PbGaCl3 (space group C2/m)
functional: r²SCAN+rVV10
intralayer electron effective mass: 0.55 mₑ
electron density-of-states effective mass: 1.1 mₑ
effective density of states for electrons at T = 300 K: 2.8e+19 cm^-3
energy of the next conduction band above the lowest one: 0.22 eV
hole effective mass m_h*: 2.9 mₑ
in-plane effective mass of holes: 4.3 mₑ

monoclinic C12H10N2O4SZn (space group C2/c, No. 15)
functional: r²SCAN+rVV10
intralayer electron effective mass: 5.7 mₑ
electron density-of-states effective mass: 13 mₑ
effective density of states for electrons at T = 300 K: 1.2e+21 cm^-3
energy of the next conduction band above the lowest one: 0.00 eV
hole effective mass m_h*: 2.2 mₑ
in-plane effective mass of holes: 1.5 mₑ

monoclinic Ag2 Br8 Th1 (space group C2/m, No. 12)
functional: r²SCAN+rVV10
intralayer electron effective mass: 2.0 mₑ
electron density-of-states effective mass: 11 mₑ
effective density of states for electrons at T = 300 K: 9.4e+20 cm^-3
energy of the next conduction band above the lowest one: 1.49 eV
hole effective mass m_h*: 1.6 mₑ
in-plane effective mass of holes: 1.2 mₑ

monoclinic Br6 Sr1 Tc1 (space group C2/m, No. 12)
functional: r²SCAN+rVV10
intralayer electron effective mass: 5.4 mₑ
electron density-of-states effective mass: 6.5 mₑ
effective density of states for electrons at T = 300 K: 4.2e+20 cm^-3
CB1–CB2 separation within the CBM spin channel: 0.01 eV
hole effective mass m_h*: 2.6 mₑ
in-plane effective mass of holes: 2.8 mₑ

TeSe4 (space group Cc)
functional: r²SCAN+rVV10
intralayer electron effective mass: 1.2 mₑ
electron density-of-states effective mass: 3.1 mₑ
effective density of states for electrons at T = 300 K: 1.4e+20 cm^-3
energy of the next conduction band above the lowest one: 0.21 eV
hole effective mass m_h*: 0.88 mₑ
in-plane effective mass of holes: 0.60 mₑ

monoclinic C4H14Cl4HgN2 (space group P2_1/c, No. 14)
functional: r²SCAN+rVV10
intralayer electron effective mass: 0.87 mₑ
electron density-of-states effective mass: 1.1 mₑ
effective density of states for electrons at T = 300 K: 2.9e+19 cm^-3
energy of the next conduction band above the lowest one: 1.64 eV
hole effective mass m_h*: 1.8 mₑ
in-plane effective mass of holes: 1.4 mₑ

NaTmBr4 (space group P2/m)
functional: r²SCAN+rVV10
intralayer electron effective mass: 0.70 mₑ
electron density-of-states effective mass: 2.8 mₑ
effective density of states for electrons at T = 300 K: 1.2e+20 cm^-3
energy of the next conduction band above the lowest one: 1.43 eV
hole effective mass m_h*: 2.0 mₑ
in-plane effective mass of holes: 2.5 mₑ

Cu5MnBr12 (space group C2/m)
functional: r²SCAN+U+rVV10
intralayer electron effective mass: 2.2 mₑ
electron density-of-states effective mass: 5.5 mₑ
effective density of states for electrons at T = 300 K: 3.3e+20 cm^-3
CB1–CB2 separation within the CBM spin channel: 0.10 eV
hole effective mass m_h*: 8.0 mₑ
in-plane effective mass of holes: 14 mₑ

monoclinic Bi1 Cd1 F1 O2 (space group P2_1/m, No. 11)
functional: r²SCAN+rVV10
intralayer electron effective mass: 1.1 mₑ
electron density-of-states effective mass: 1.5 mₑ
effective density of states for electrons at T = 300 K: 4.5e+19 cm^-3
energy of the next conduction band above the lowest one: 1.20 eV
hole effective mass m_h*: 1.7 mₑ
in-plane effective mass of holes: 1.4 mₑ

monoclinic I4 Rb1 U1 (space group C2/m, No. 12)
functional: r²SCAN+rVV10
intralayer electron effective mass: 1.1 mₑ
electron density-of-states effective mass: 2.2 mₑ
effective density of states for electrons at T = 300 K: 8.3e+19 cm^-3
CB1–CB2 separation within the CBM spin channel: 0.50 eV
hole effective mass m_h*: 11 mₑ
in-plane effective mass of holes: 7.1 mₑ

Ti(HAsO4)2·H2O (space group P21/c)
functional: r²SCAN+rVV10
intralayer electron effective mass: 2.5 mₑ
electron density-of-states effective mass: 7.4 mₑ
effective density of states for electrons at T = 300 K: 5.1e+20 cm^-3
energy of the next conduction band above the lowest one: 0.00 eV
hole effective mass m_h*: 17 mₑ
in-plane effective mass of holes: 13 mₑ

orthorhombic Br1 Cd1 Cl3 Sn1 (space group Cmcm, No. 63)
functional: r²SCAN+rVV10
intralayer electron effective mass: 0.38 mₑ
electron density-of-states effective mass: 1.9 mₑ
effective density of states for electrons at T = 300 K: 6.5e+19 cm^-3
energy of the next conduction band above the lowest one: 0.46 eV
hole effective mass m_h*: 1.0 mₑ
in-plane effective mass of holes: 0.77 mₑ

triclinic Cl1 S4 U1 (space group P-1, No. 2)
functional: r²SCAN+rVV10
intralayer electron effective mass: 4.7 mₑ
electron density-of-states effective mass: 8.4 mₑ
effective density of states for electrons at T = 300 K: 6.1e+20 cm^-3
CB1–CB2 separation within the CBM spin channel: 0.06 eV
hole effective mass m_h*: 3.6 mₑ
in-plane effective mass of holes: 2.5 mₑ

monoclinic Br4 Ca1 Ge1 (space group C2, No. 5)
functional: r²SCAN+rVV10
intralayer electron effective mass: 0.45 mₑ
electron density-of-states effective mass: 0.75 mₑ
effective density of states for electrons at T = 300 K: 1.6e+19 cm^-3
energy of the next conduction band above the lowest one: 0.78 eV
hole effective mass m_h*: 1.3 mₑ
in-plane effective mass of holes: 1.1 mₑ

monoclinic Cr1 S4 Sb1 (space group C2/m, No. 12)
functional: r²SCAN+rVV10
intralayer electron effective mass: 1.1 mₑ
electron density-of-states effective mass: 2.9 mₑ
effective density of states for electrons at T = 300 K: 1.2e+20 cm^-3
CB1–CB2 separation within the CBM spin channel: 0.92 eV
hole effective mass m_h*: 1.3 mₑ
in-plane effective mass of holes: 3.8 mₑ

orthorhombic Cl1 Lu1 S1 (space group Pmmn, No. 59)
functional: r²SCAN+rVV10
intralayer electron effective mass: 0.67 mₑ
electron density-of-states effective mass: 0.88 mₑ
effective density of states for electrons at T = 300 K: 2.1e+19 cm^-3
energy of the next conduction band above the lowest one: 0.08 eV
hole effective mass m_h*: 0.85 mₑ
in-plane effective mass of holes: 0.57 mₑ

monoclinic Cl4 Nb1 O1 Tl1 (space group C2, No. 5)
functional: r²SCAN+rVV10
intralayer electron effective mass: 0.91 mₑ
electron density-of-states effective mass: 3.7 mₑ
effective density of states for electrons at T = 300 K: 1.8e+20 cm^-3
energy of the next conduction band above the lowest one: 1.90 eV
hole effective mass m_h*: 0.83 mₑ
in-plane effective mass of holes: 0.62 mₑ

monoclinic Ga2Te3 (gallium sesquitelluride) (space group C2/m, No. 12)
functional: r²SCAN+rVV10
intralayer electron effective mass: 0.16 mₑ
electron density-of-states effective mass: 0.54 mₑ
effective density of states for electrons at T = 300 K: 9.9e+18 cm^-3
energy of the next conduction band above the lowest one: 0.22 eV
hole effective mass m_h*: 0.45 mₑ
in-plane effective mass of holes: 0.30 mₑ
experimental value: Ga2Te3 (α, cubic, F-43m): hole mass = 0.23 m_e

VOF3 (space group P1)
functional: r²SCAN+rVV10
intralayer electron effective mass: 27 mₑ
electron density-of-states effective mass: 16 mₑ
effective density of states for electrons at T = 300 K: 1.7e+21 cm^-3
energy of the next conduction band above the lowest one: 0.02 eV
hole effective mass m_h*: 12 mₑ
in-plane effective mass of holes: 11 mₑ

monoclinic Br6 Pu1 Sn1 (space group C2/m, No. 12)
functional: r²SCAN+rVV10
intralayer electron effective mass: 8.5 mₑ
electron density-of-states effective mass: 7.4 mₑ
effective density of states for electrons at T = 300 K: 5.1e+20 cm^-3
CB1–CB2 separation within the CBM spin channel: 0.10 eV
hole effective mass m_h*: 3.0 mₑ
in-plane effective mass of holes: 2.4 mₑ

monoclinic Ge1 Mn1 O2 (space group P2_1, No. 4)
functional: r²SCAN+U+rVV10
intralayer electron effective mass: 0.57 mₑ
electron density-of-states effective mass: 1.6 mₑ
effective density of states for electrons at T = 300 K: 5e+19 cm^-3
CB1–CB2 separation within the CBM spin channel: 0.01 eV
hole effective mass m_h*: 1.6 mₑ
in-plane effective mass of holes: 1.2 mₑ

triclinic F3 O1 Sb1 (space group P-1, No. 2)
functional: r²SCAN+rVV10
intralayer electron effective mass: 0.62 mₑ
electron density-of-states effective mass: 0.71 mₑ
effective density of states for electrons at T = 300 K: 1.5e+19 cm^-3
energy of the next conduction band above the lowest one: 1.86 eV
hole effective mass m_h*: 12 mₑ
in-plane effective mass of holes: 19 mₑ

triclinic Na2C6O4Br2·4H2O (space group P-1, No. 2)
functional: r²SCAN+rVV10
intralayer electron effective mass: 14 mₑ
electron density-of-states effective mass: 9.7 mₑ
effective density of states for electrons at T = 300 K: 7.6e+20 cm^-3
energy of the next conduction band above the lowest one: 0.01 eV
hole effective mass m_h*: 2.4 mₑ
in-plane effective mass of holes: 2.0 mₑ

K-struvite (KMgPO4·6H2O)
functional: r²SCAN+rVV10
intralayer electron effective mass: 0.52 mₑ
electron density-of-states effective mass: 0.52 mₑ
effective density of states for electrons at T = 300 K: 9.3e+18 cm^-3
energy of the next conduction band above the lowest one: 1.16 eV
hole effective mass m_h*: 19 mₑ
in-plane effective mass of holes: 46 mₑ